Calculated properties

| compound | symmetry | functional | result | measured |
|---|---|---|---|---|
| uranyl sulfate | P2_1/c, monoclinic | r²SCAN+rVV10 | formation energy per atom -2.38 eV atom⁻¹ | formation enthalpy -1845.1 kJ/mol (β, 298.15 K, solution calorimetry) |
| Cs12Zn5GeSe12 | P1, triclinic | r²SCAN+rVV10 | shear modulus G 6 GPa; tensile modulus 17 GPa | - |
| Mn11Fe2Co25 | P-1, triclinic | r2SCAN | shear modulus G 95 GPa; tensile modulus 240 GPa | - |
| Li2H4TeO6 | P1 | r²SCAN+D4 | shear modulus G 30 GPa; tensile modulus 77 GPa | - |
| L12 Pd3Au | Pm-3m, cubic | r2SCAN | cell volume per atom 15.6 Å^3/atom | - |
| Mn2SbTe | P-6m2, hexagonal | r2SCAN | volumetric mass density 6.36 g/cm^3; energy above the convex hull of competing phases 106 meV/atom; atomisation energy per atom 3.13 eV atom⁻¹; total density of states (TDOS) at E_F 0.31 per eV per atom | - |
| CsCuMoS4 | I-4, tetragonal | r2SCAN | cell volume per atom 27.2 Å^3/atom | - |
| Mn2AlO6(110) surface | Pbcn, orthorhombic | r2SCAN | valence band maximum below the vacuum level 7.50 eV | - |